When Ta₃Nb₂WC₆ (space group P6̄2m, #189) is calculated with r2SCAN+rVV10, the density of states within about 0.4 eV of the Fermi level is 0.679 states/eV per atom.
When a sheet of γ-GaSe (space group R3m) (1 layer) is calculated with PBE+D3 (remark: doubtful: it includes the strain energy of another functional's geometry), the energy of formation is -0.54 eV per atom.
We ran SevenNet-l3i5+D3(BJ) (machine-learned potential) on ScZrTiTaO₈ (space group I4̄, #82) and found that its elastic constant C11 is 350.2 GPa, its elastic constant C12 is 144.9 GPa, its elastic constant C13 is 127.7 GPa, its elastic constant C33 is 326.1 GPa, its elastic constant C44 is 29.83 GPa and its highest zone-centre vibration of the computed cell is 752.7 cm⁻¹.
When the (110) surface of ZrTiCu2 (space group P4/mmm) (6.7 Å film) is calculated with PBE, the net moment is 0.23 μB per atom.
We ran vdW-DF-C09 on a 2D slab of NbWS₃Se (space group C2/m, #12) (2-layer stack) and found that its work function is 5.96 eV.
When Hf incorporated on the Th sublattice in YTh₃ (space group Pm3̄m, #221) (site fraction 1/24) is calculated with r2SCAN+D3(BJ), the density of states within about 0.4 eV of the Fermi level is 1.452 states/eV per atom.
We ran MACE-MPA-0 (machine-learned potential) on L10 NiPt (remark: doubtful: the cell and its end members may not have kept one structure) and found that its energy of mixing from Pt and Ni in the Fm-3m structure is -93.83 meV/atom.
When neutral H at an interstitial site in In₃GaAl₂N₆ (space group P3m1, #156) (36-atom host supercell, chemical potentials taken from the elemental phases) is calculated with rev-vdW-DF2 (remark: doubtful: it includes the strain energy of another functional's geometry), the defect formation energy is 1.78 eV.
When Cd incorporated on the Al sublattice (site 1 of 2) in ScInAl₂O₆ (space group R3, #146) (site fraction 1/8) is calculated with r2SCAN (remark: doubtful: it includes the strain energy of another functional's geometry), the substitution energy is 7.87 eV.
When the (110) facet of GaTaO₄ (gallium tantalate) (space group I4₁/amd, #141) (t_film = 4.5 Å) is calculated with r2SCAN+D3(BJ)+SOC, the calculated smallest direct gap is 3.172 eV.
We ran PBE on the (112̄0) facet of AlBAsSb (space group R3m, #160) (t_film = 3.9 Å) and found that its mean distance to the nearest neighbour is 2.191 Å, its distance between the film's outermost nuclei is 3.022 Å and its shortest distance between two atoms is 1.981 Å.
When Bi incorporated on the Te sublattice (site 1 of 2) in Y₄SeSTe₄ (space group Imm2, #44) (site fraction 1/12) is calculated with PET-OMat-S (machine-learned potential), the substitution energy is 2.26 eV.
We ran PET-OMat-S (machine-learned potential) on the (001) facet of ZnS (zinc sulfide) (space group P4₂/mnm, #136) (t_film = 3.8 Å) and found that its surface energy is 0.37 J/m².
We ran PBEsol on a neutral Ru vacancy in ZrRuNiSi₂ (space group I4̄m2, #119) (supercell size: 25 atoms) and found that its density of states within about 0.4 eV of the Fermi level is 0.494 states/eV per atom.
When Si incorporated on the Ge sublattice in GeC₇ (space group P4̄3m, #215) (site fraction 1/8) is calculated with HSE06@PBE, the calculated widest gap near the Fermi level is 3.507 eV and the calculated gap between filled and empty levels is 3.507 eV.
When Mg₃Zn₅O₈ (space group P3m1, #156) is calculated with PBEsol, the lattice constant a is 3.257 Å and the lattice constant c is 20.66 Å.
We ran PBE on a neutral I vacancy in Hg₃AsSe₃SI (space group P6₃mc, #186) (supercell size: 36 atoms) and found that its mean outward shift of the defect site's first shell of neighbours is 0.240 Å and its largest shift of a host atom is 0.247 Å.
We ran SevenNet-0 (machine-learned potential) on S incorporated on the P sublattice in InAlPAs (space group P3m1, #156) (site fraction 1/9) and found that its substitution energy is -0.38 eV.
We ran PBE on the (100) facet of SnSi₂Ge₃ (space group I4̄m2, #119) (hydrogen-terminated film, 8.1 Å thick) and found that its ionization potential is 4.34 eV.
We ran PBE+D3(BJ) on Ca3PbI8 (space group P-3m1) and found that its volume is 40.0 Å³ per atom.
We ran LDA+U on the (100) facet of VNbO₄ (space group I4̄m2, #119) (t_film = 7.7 Å) and found that its largest spin moment on one atom is 1.816 μB.
When the (100) facet of LaCuOSe (lanthanum copper oxyselenide) (space group P4/nmm, #129) (t_film = 4.0 Å) is calculated with PBEsol, the surface energy is 0.74 J/m².
When the (001) facet of Y₂HfO₅ (space group Cmcm, #63) (t_film = 10.9 Å) is calculated with HSE06@PBE, the electron affinity is 1.09 eV.
When ZrTiSi₂ (space group Pmn2₁, #31) is calculated with PBE, the density of states within about 0.2 eV of the Fermi level is 0.305 states/eV per atom.